| Compound | Symmetry | Case | Functional | Remark | Result |
|---|---|---|---|---|---|
| MgLa2FeO6 | R-3 | - | HSE06 | doubtful | calculated E_g 3.15 eV |
| Cs3SeO4H | P-43m | - | PBEsol | without LO-TO splitting | highest phonon wavenumber at q = 0 (without LO–TO splitting) 814 cm⁻¹ |
| rhombohedral Si₃C | R3m, rhombohedral | at 5 GPa | HSE06 | - | DOS near E_F (about ±0.2 eV) 0.145 states/eV per atom |
| Al | - | -1.2% uniaxial deformation along [111] | WC | - | ρλ figure of merit for basal-plane transport 4.920 10⁻¹⁶ Ω m²; bulk resistivity × MFP, c direction 5.176 10⁻¹⁶ Ω m²; elastic strain energy 0.928 meV per atom; tension-positive uniaxial stress -1.465 GPa |
| triclinic Ba₂LaRuO₆ | P-1, triclinic | - | MS-B86bl | not the ground state | total magnetic moment per atom 0.30 μ_B/atom |
| orthorhombic ordered Mg₀.₄Cd₀.₄Hg₀.₂Te | Imm2, orthorhombic | - | PBEsol+D3 | doubtful: it includes the strain energy of another functional's geometry | ΔH_f -0.45 eV atom⁻¹ |
| In3Ga3S3Te2Se | P31m | - | r2SCAN+D3(BJ) | - | V/N 27.4 A^3/atom |
| ZnGaAlS4 | I-4 | - | PBEsol | - | ΔH_f -0.89 eV atom⁻¹ |
| ZrTiTa2Mo6 | Amm2 | - | MACE-MPA-0 (machine-learned potential) | - | aggregate shear-wave velocity V_S 2.625 km/s; Debye temperature Θ_D from the average sound velocity 343.3 K |
| Ca2Fe4B4ON | Cmmm | - | PBEsol+DMFT | - | max. long-lived d moment (PM state) 0.907 Bohr magnetons; largest instantaneous d-shell moment m_inst 1.924 Bohr magnetons; quasiparticle mass enhancement 1/Z 2.369 |
| hexagonal CaPt₃Al₂ | P6/mmm, hexagonal | - | MACE-MPA-0 (machine-learned potential) | - | V/N 18.0 A^3/atom |
| rhombohedral ordered Mg₀.₅Cd₀.₅O | R-3m, rhombohedral | - | r2SCAN+D4 | - | V/N 11.1 A^3/atom |
| tetragonal ZrMoN | P4/nmm, tetragonal | - | SG4 | - | lowest q = 0 optical phonon frequency ν_opt (minus sign if imaginary) 137.6 cm⁻¹ |
| ZnHfN2 | I41/amd | - | r2SCAN | doubtful | electron band mass 0.39 m_e |
| YRu2GeSi | I4mm | - | HSE12+SOC | - | lowest q = 0 optical phonon frequency ν_opt (minus sign if imaginary) 131.2 cm⁻¹ |
| cubic Hf₃VC₄ | Pm-3m, cubic | - | RPA@r2SCAN | - | energy relative to the composition-weighted average of HfC and VC in their Fm-3m forms 104.8 meV per atom |